Computed values

At the r²SCAN+D3(BJ) level, a neutral Mo-site vacancy (next to 6 S) in Mo2 S3 Te1 (P-3m1) (36-atom supercell) shows an average outward displacement of the defect's nearest neighbors of 0.045 Å and a maximum displacement of a host atom from its unrelaxed position of 0.337 Å.
At the DFT-r2SCAN level, a neutral Ta vacancy (site 3 of 7) in Ta13Nb3 (Amm2) (32-atom cell) shows an average outward displacement of the defect's nearest neighbors of -0.165 Å and a maximum displacement of a host atom from its unrelaxed position of 0.178 Å.
According to DFT-r2SCAN, a neutral Pt-site vacancy (next to 4 Fe and 8 Ni) in Fe3 Ni5 Pt4 (P-4m2) (48-atom supercell) has an average outward displacement of the defect's nearest neighbors of -0.073 Å and a maximum displacement of a host atom from its unrelaxed position of 0.183 Å.
According to DFT-PBEsol, a neutral In-site vacancy (site 1 of 2) in Cs1 I4 In2 Tl1 (P2/m) (32-atom supercell) has an average outward displacement of the defect's nearest neighbors of 0.199 Å and a maximum displacement of a host atom from its unrelaxed position of 0.271 Å.
According to DFT-r2SCAN, a neutral As-site vacancy (site 2 of 4) in Al1 As4 Ga4 Sb1 (R3m) (30-atom supercell) has an average outward displacement of the defect's nearest neighbors of -0.194 Å and a maximum displacement of a host atom from its unrelaxed position of 0.473 Å.
According to DFT-PBEsol, a neutral Sr-site vacancy (site 1 of 4) in O11 Sr4 Ti4 (Pmm2) (38-atom supercell) has an average outward displacement of the defect's nearest neighbors of 0.104 Å and a maximum displacement of a host atom from its unrelaxed position of 0.184 Å.
According to DFT-PBEsol, a neutral Si-on-Ge antisite (6-fold site) in SnGe3Si2N8 (C2/m) (28-atom cell) has an average outward displacement of the defect's nearest neighbors of -0.062 Å and a maximum displacement of a host atom from its unrelaxed position of 0.069 Å.
According to DFT-r2SCAN, a neutral In-on-Al antisite (site 2 of 2) in Al2 In3 N8 Sc3 (P3m1) (32-atom supercell) has an average outward displacement of the defect's nearest neighbors of 0.198 Å and a maximum displacement of a host atom from its unrelaxed position of 0.202 Å.
At the DFT-HSE06 level, a neutral Te-site vacancy (site 1 of 4) in Cd1 Te6 Zn5 (R3) (24-atom supercell) shows an average outward displacement of the defect's nearest neighbors of -0.103 Å and a maximum displacement of a host atom from its unrelaxed position of 1.333 Å.
According to rVV10, a neutral Te-site vacancy in N1 Pu1 Te1 (P4/nmm) (24-atom supercell) has an average outward displacement of the defect's nearest neighbors of -0.050 Å and a maximum displacement of a host atom from its unrelaxed position of 0.193 Å.
At the DFT-r2SCAN level, a neutral Co-on-Nb antisite (next to 12 Co and 4 Nb) in TaNb3Co8 (P3m1) (36-atom cell) shows an average outward displacement of the defect's nearest neighbors of -0.044 Å and a maximum displacement of a host atom from its unrelaxed position of 0.147 Å.
According to DFT-r2SCAN, a neutral Hg-site vacancy in Hg1 La1 Pd1 (P31m) (27-atom supercell) has an average outward displacement of the defect's nearest neighbors of 0.034 Å and a maximum displacement of a host atom from its unrelaxed position of 0.094 Å.
At the DFT-r2SCAN level, a neutral Mg vacancy in Mg2Ni3Si (R-3m) (24-atom cell) shows an average outward displacement of the defect's nearest neighbors of -0.024 Å and a maximum displacement of a host atom from its unrelaxed position of 0.455 Å.
According to DFT-r2SCAN, a neutral Ir-site vacancy (site 2 of 2) in Ir6 Mo1 V1 (P-6m2) (24-atom supercell) has an average outward displacement of the defect's nearest neighbors of -0.026 Å and a maximum displacement of a host atom from its unrelaxed position of 0.062 Å.
According to DFT-r2SCAN, a neutral O-site vacancy (site 1 of 3) in Na1 O6 Sr1 Ta2 (Cmmm) (30-atom supercell) has an average outward displacement of the defect's nearest neighbors of -0.047 Å and a maximum displacement of a host atom from its unrelaxed position of 0.066 Å.
At the DFT-r2SCAN level, a neutral Sn-on-Ge antisite in Si4GeSn3 (R3) (32-atom cell) shows an average outward displacement of the defect's nearest neighbors of 0.142 Å and a maximum displacement of a host atom from its unrelaxed position of 0.157 Å.